Simulation summary

With RPBE, we obtain for C at the Σ13 (31-40)[0001] symmetric tilt grain boundary in hcp Ru (one solute atom per 0.83 nm²) (remark: the same calculation in r2SCAN missed its lab check) an impurity segregation energy at the preferred site with respect to an interstitial position in bulk Ru (negative = exothermic) of -1.06 eV. Calculations on nitrogen at the coincidence-lattice interface between the (0001) face of Ru and the (001) face of TiN (one solute atom per 1.01 nm², with TiN strained 3.1% and -0.2% to fit a 16:11 surface-cell match at 4.3° rotation) with r²SCAN (remark: not checked against measurements; an idealized interface, with no sites tried inside the TiN) yield an impurity segregation energy at the preferred site with respect to an interstitial position in bulk Ru (negative = exothermic) of -1.27 eV. With r²SCAN, we obtain for H at the coincidence interface of Ru(0001) with N-terminated WC-type TaN(0001) (substituting for Ru 2.0 Å from the interface plane, one solute atom per 1.01 nm², matched at 16:13 surface cells, rotated by 13.9°, TaN strained by 2.2% and 2.2%) (remark: not checked against measurements; an idealized interface, with no sites tried inside the TaN; the solute relaxes over 1 Å off that site) an E<sub>seg</sub> vs. interstitial solute in bulk Ru (E<sub>seg</sub> < 0: segregation favored) of 0.07 eV.